WC run on In₃P₂As (#156), (0001) in-plane biaxial strain of +2% finished: calculated smallest direct gap = 0.173 eV